- h-BN (P63/mmc), Mg on B's site next to O on N's site, at the measured lattice, charge 0, atom: B with 1 O at 1.41 Å and 2 N at 1.43 to 1.44 Å, 1.4 Å from the defect: DFT-r2SCAN ground-state Bader charge of B 2.26 e, Bader charge difference Δq of B (defective minus pristine crystal) 0.04 e